Calculated properties

Gd2MnNi2 (Immm) by PBEsol => DOS within ~0.2 eV of E<sub>F</sub> 0.975 states/eV per atom, spin polarisation in the vicinity of the Fermi level 14.11 %, VRH shear modulus G 24.57 GPa, VRH Young's modulus 67.56 GPa, largest local spin magnetic moment μ<sub>spin</sub> 7.180 μ_B, Hill-averaged Poisson ratio 0.375
Al6P3As2Sb (P3m1) by r2SCAN => density 3.213 g/cm³, average nearest-neighbour interatomic distance 2.420 Å, a-axis lattice constant 3.989 Å, lattice parameter c 19.74 Å, mean Al-site bond distance (CN = 4) 2.453 Å
tin(IV) sulfide (Fd-3m) by optPBE-vdW => cell volume per atom 24.4 Å³ per atom
ordered Mg<sub>0.5</sub>Cd<sub>0.5</sub>S<sub>0.25</sub>Te<sub>0.75</sub> (Cm), at 1 GPa by HSE06 => cell volume per atom 30.8 Å³ per atom
Rb<sub>3</sub>OI (Pm-3m) by PBEsol => elastic modulus C<sub>44</sub> 9.75 GPa, Hill-averaged Poisson ratio 0.237, polycrystalline longitudinal sound velocity 2.949 km/s, shear sound speed (polycrystalline) 1.732 km/s, Debye temperature from elastic constants 176.6 K
ordered K<sub>0.5</sub>Li<sub>0.5</sub>BeP (P-3m1) by r2SCAN => electron effective mass m* 0.55 m_e
Y<sub>2</sub>TiAlC (P4/mmm) by LDA => E<sub>form</sub> -0.42 eV atom⁻¹
titanium aluminide (Pmma) by vdW-DF-C09 => DOS within ~0.2 eV of E<sub>F</sub> 1.015 states/eV per atom, ⟨v<sub>F</sub>⟩ 2.216 10⁵ m/s